Simulation summary

Calculations on GaCuCs2As2 (Ibam) with r²SCAN+rVV10 yield a D_calc of 5.12 g/cm^3 and an energy of cohesion of 2.95 eV atom⁻¹.
With r²SCAN+rVV10, we obtain for Sn2Zn7MgPb2O8 (P1) a D_calc of 6.84 g/cm^3, an E_hull (compound itself excluded from the hull) of 115 meV per atom, an energy of cohesion of 3.83 eV atom⁻¹ and a total density of states (TDOS) at EF of 0.12 per eV per atom.
Calculations on the (114) surface of Hf2Sb (I4/mmm) with r²SCAN yield a γ_surf of 1.27 J m⁻².
With r²SCAN, we obtain for NaB13C2 (Imma) a mean atomic volume of 7.8 Å3/atom.
With r²SCAN, we obtain for Pt5Si4 (P-3m1) a D_calc of 12.48 g/cm^3, an E_hull (compound itself excluded from the hull) of 166 meV per atom, an energy of cohesion of 5.78 eV atom⁻¹ and a total density of states (TDOS) at EF of 0.48 per eV per atom.
Calculations on a neutral germanium monovacancy in chromium germanium carbide (Cmcm) (Ge-rich conditions) with r²SCAN yield an E_form of -0.81 eV.
With r²SCAN, we obtain for Y10Pt5Bi (P4/nbm) (species: H2 N2 O2) an exothermicity of the H2 uptake reaction of 2.10 eV per molecule, a gravimetric H2 uptake in the first step of 0.29 %, an exothermicity of the N2 uptake reaction of 7.24 eV per molecule, a gravimetric N2 uptake in the first step of 2.0 %, an exothermicity of the O2 uptake reaction of 12.51 eV per molecule and a gravimetric O2 uptake in the first step of 3.5 %.
With HSE06, we obtain for Ga3Cu3Si5P8S4 (I-4) a Nv*K* for holes (HSE06) of 5.1, a HSE06 hole effective mass along the lightest direction of 0.66 mₑ, a HSE06 hole effective mass along the heaviest direction of 1.93 mₑ, a smallest HSE06-calculated vertical energy distance from the hole band to the next band near the VB edge of 0.00 eV, an assured HSE06 complexity factor for holes of 4.1 and an assured hole density-of-states effective mass (HSE06) of 2.13 mₑ.
With r²SCAN, we obtain for IrBa2O6(111) (Fm-3m) a γ_surf of 0.34 J m⁻².
With r²SCAN, we obtain for TiZn4Mg11S16 (I-42m) a calculated VBM–CBM gap of 0.81 eV.
With r²SCAN+U, we obtain for GaRhV2O8 (C2/m) a magnetic moment of 0.00 Bohr magnetons per atom.
Calculations on NiTa2S6 (Cmc2_1) with r²SCAN+rVV10 yield a D_calc of 5.87 g/cm^3, an E_hull (compound itself excluded from the hull) of -2 meV per atom, an energy of cohesion of 5.43 eV atom⁻¹ and a total density of states (TDOS) at EF of 0.12 per eV per atom.